{"formula": "Ru", "sg": "Fm-3m, #225", "case": "-0.5% isotropic strain within the (111) plane", "xc": "GFN1-xTB (tight binding)", "energy relative to the unstrained cell [meV/atom]": 0.859, "mean in-plane stress, positive in tension [GPa]": -2.742}
{"formula": "Sb2SSeTe", "sg": "C2/m", "case": "-1% biaxial strain in the (100) plane", "xc": "vdW-DF2", "energy relative to the unstrained cell [meV/atom]": 1.507, "mean in-plane stress, positive in tension [GPa]": -0.743}